Calculated properties

In-Ga-Zn oxide (amorphous, 1:3:6 metal atomic ratio), Zn atom (neighbours O at 1.90, 1.92, 1.94 and 2.02 Å; nearest metal Zn at 3.04 Å; 2.38 Å from the defect) at an O vacancy (charge +1; the missing O was bonded to 1 Ga and 3 Zn; nearest metals Zn at 1.8 Å, Ga at 1.8 Å, Zn at 2.4 Å, Zn at 2.7 Å and Zn at 3.3 Å) | LAK on r2SCAN geometries (remark: a learned potential made the glass; this form is never the stable one in HSE06) | net s spin on the atom (in its PAW sphere): -0.002 electrons | net p spin on the atom (in its PAW sphere): -0.002 electrons | net d spin on the atom (in its PAW sphere): 0.008 electrons
amorphous In-Ga-Zn oxide (In:Ga:Zn = 1:4:1), Ga atom (neighbours O at 1.79, 1.83 and 1.89 Å; H at 1.65 Å; nearest metal Ga at 3.17 Å; 1.65 Å from the defect) at an O vacancy holding one H (charge 0; as H on metal; the missing O was bonded to 2 Ga and 1 Zn; nearest metals Ga at 1.7 Å, Ga at 2.0 Å, Zn at 2.2 Å, Ga at 3.3 Å and Ga at 3.3 Å) | LAK on r2SCAN geometries (remark: a learned potential made the glass; it may ionize in a larger cell; this form is never the stable one in HSE06) | net s spin on the atom (in its PAW sphere): 0.038 electrons | net p spin on the atom (in its PAW sphere): 0.054 electrons | net d spin on the atom (in its PAW sphere): 0.008 electrons
In-Ga-Zn oxide (amorphous, 1:1:4 metal atomic ratio), O atom (neighbours Ga at 1.86 Å (which has 4 O), Zn at 2.06 Å (5 O), Zn at 2.07 Å (4 O), Zn at 2.08 Å (4 O); 2.87 Å from the defect) at an O vacancy (charge +1; the missing O was bonded to 3 Zn; nearest metals Zn at 1.9 Å, Zn at 1.9 Å, Zn at 2.5 Å, Zn at 3.0 Å and Zn at 3.0 Å) | LAK on r2SCAN geometries (remark: a learned potential made the glass; it may ionize in a larger cell; this form is never the stable one in HSE06) | net s spin on the atom (in its PAW sphere): 0.005 electrons | net p spin on the atom (in its PAW sphere): 0.038 electrons
In-Ga-Zn oxide (amorphous, 2:1:2 metal atomic ratio), O atom (neighbours In at 2.10 Å (which has 6 O), Zn at 2.17 Å (5 O), In at 2.29 Å (5 O), In at 2.35 Å (4 O); 2.88 Å from the defect) at an O vacancy (charge +1; the missing O was bonded to 2 In and 2 Zn; nearest metals In at 2.3 Å, In at 2.3 Å, Zn at 2.7 Å, Zn at 3.1 Å and In at 3.7 Å) | LAK on r2SCAN geometries (remark: a learned potential made the glass; it may ionize in a larger cell; this form is never the stable one in HSE06) | net s spin on the atom (in its PAW sphere): 0.008 electrons | net p spin on the atom (in its PAW sphere): 0.047 electrons
low-density a-InGaZnO4 (ρ = 5.24 g/cm³), O atom (neighbours Ga at 1.84 Å (which has 3 O), Ga at 1.85 Å (4 O), Zn at 2.13 Å (4 O); 3.32 Å from the defect) at an O vacancy (charge +1; the missing O was bonded to 2 Ga and 1 Zn; nearest metals Ga at 1.8 Å, Zn at 2.1 Å, Ga at 2.7 Å, Zn at 3.1 Å and Zn at 3.6 Å) | r²SCAN (remark: a learned potential made the glass; this form is never the stable one in HSE06) | net s spin on the atom (in its PAW sphere): 0.005 electrons | net p spin on the atom (in its PAW sphere): 0.050 electrons
In-Ga-Zn oxide (amorphous, 1:2:1 metal atomic ratio), In atom (neighbours O at 2.12, 2.15, 2.17 and 2.27 Å; nearest metal Zn at 3.16 Å; 1.84 Å from the defect) with the most spin in its sphere at an O vacancy (charge +1; the missing O was bonded to 1 In and 2 Zn; nearest metals Zn at 1.8 Å, In at 1.8 Å, Zn at 1.9 Å, Ga at 3.5 Å and Ga at 3.7 Å) | r²SCAN (remark: a learned potential made the glass; this form is never the stable one in HSE06) | net s spin on the atom (in its PAW sphere): 0.134 electrons | net p spin on the atom (in its PAW sphere): 0.068 electrons | net d spin on the atom (in its PAW sphere): 0.006 electrons
In-Ga-Zn oxide (amorphous, 4:2:3 metal atomic ratio), Zn atom (neighbours O at 1.87, 1.89 and 2.09 Å; nearest metal Ga at 2.97 Å; 2.06 Å from the defect) at an O vacancy (charge +1; the missing O was bonded to 1 In, 1 Ga and 2 Zn; nearest metals Ga at 1.7 Å, Zn at 2.1 Å, Zn at 2.2 Å, In at 2.4 Å and Zn at 3.5 Å) | HSE06 on r2SCAN geometries (remark: a learned potential made the glass; this form is never the stable one in HSE06) | net s spin on the atom (in its PAW sphere): 0.006 electrons | net p spin on the atom (in its PAW sphere): 0.016 electrons | net d spin on the atom (in its PAW sphere): 0.017 electrons
In-Ga-Zn oxide (amorphous, 2:3:1 metal atomic ratio), Ga atom (neighbours O at 1.84, 1.84 and 1.94 Å; nearest metal Ga at 3.14 Å; 1.8 Å from the defect) with the most spin in its sphere at an O vacancy (charge +1; the missing O was bonded to 2 In and 1 Ga; nearest metals Ga at 1.8 Å, In at 2.5 Å, In at 2.5 Å, Zn at 2.9 Å and Ga at 3.0 Å) | LAK on r2SCAN geometries (remark: a learned potential made the glass; it may ionize in a larger cell; this form is never the stable one in HSE06) | net s spin on the atom (in its PAW sphere): 0.139 electrons | net p spin on the atom (in its PAW sphere): 0.099 electrons | net d spin on the atom (in its PAW sphere): 0.003 electrons
In-Ga-Zn oxide (amorphous, 2:1:3 metal atomic ratio), In atom (neighbours O at 2.08, 2.08, 2.12, 2.15 and 2.33 Å; nearest metal Ga at 3.00 Å; 4.99 Å from the defect) at an O vacancy (charge +1; the missing O was bonded to 1 In and 2 Zn; nearest metals Zn at 1.5 Å, In at 2.0 Å, Zn at 2.6 Å, Zn at 3.3 Å and Zn at 3.4 Å) | HSE06 on r2SCAN geometries (remark: a learned potential made the glass; it may ionize in a larger cell; this form is never the stable one in HSE06) | net s spin on the atom (in its PAW sphere): 0.003 electrons | net p spin on the atom (in its PAW sphere): 0.001 electrons | net d spin on the atom (in its PAW sphere): 0.000 electrons
In-Ga-Zn oxide (amorphous, 10:1:1 metal atomic ratio), O atom (neighbours Zn at 1.95 Å (which has 5 O), In at 2.09 Å (4 O), In at 2.21 Å (6 O); 2.86 Å from the defect) at an O vacancy (charge +1; the missing O was bonded to 3 In and 1 Zn; nearest metals In at 2.2 Å, In at 2.2 Å, Zn at 2.7 Å, In at 2.8 Å and Zn at 3.7 Å) | HSE06 on r2SCAN geometries (remark: a learned potential made the glass; this form is never the stable one in HSE06) | net s spin on the atom (in its PAW sphere): 0.009 electrons | net p spin on the atom (in its PAW sphere): 0.095 electrons
amorphous Ga-Zn oxide (Ga:Zn = 1:1), H atom (neighbours Ga at 1.59 Å (which has 4 O), Zn at 1.91 Å (3 O); nearest O at 2.83 and 2.83 Å) at an O vacancy holding one H (charge 0; as H on metal; the missing O was bonded to 2 Ga and 1 Zn; nearest metals Ga at 1.9 Å, Ga at 1.9 Å, Zn at 2.0 Å, Ga at 3.6 Å and Ga at 3.6 Å) | LAK on r2SCAN geometries (remark: a learned potential made the glass; it may ionize in a larger cell; this form is never the stable one in HSE06) | net s spin on the atom (in its PAW sphere): 0.013 electrons
In-Ga-Zn oxide (amorphous, 1:3:2 metal atomic ratio), Ga atom (neighbours O at 1.84, 1.88, 1.90, 2.09 and 2.10 Å; nearest metal Zn at 3.04 Å; 4.66 Å from the defect) at an O vacancy holding one H (charge 0; as H on metal; the missing O was bonded to 1 In and 2 Ga; nearest metals Ga at 1.6 Å, Ga at 1.9 Å, In at 2.5 Å, Zn at 3.3 Å and In at 3.5 Å) | LAK on r2SCAN geometries (remark: a learned potential made the glass; it may ionize in a larger cell; this form is never the stable one in HSE06) | net s spin on the atom (in its PAW sphere): 0.004 electrons | net p spin on the atom (in its PAW sphere): 0.004 electrons | net d spin on the atom (in its PAW sphere): 0.001 electrons